| Crystal | System | Method | Remark | Result |
|---|---|---|---|---|
| hydroxylated m-ZrO2(-111) with 4.5 bridging OH/nm² | bis(dimethylamino)dimethylsilane adsorbed, slab cell with a surface area of 1.33 nm² | rev-vdW-DF2//r2SCAN+rVV10 | not checked against measurements; includes a rearrangement of the surface | molecular adsorption energy, E(surface + molecule) − E(surface) − E(molecule) -1.29 eV |
| gas-phase ion-pair formation e⁻ + BCl3(OMe2) → BCl3⁻ + Me2O⁺ + e⁻ | - | PBE0-D3(BJ)//ωB97X-D3(BJ) | not checked against measurements | thermochemical threshold E_th(0 K) 9.48 eV |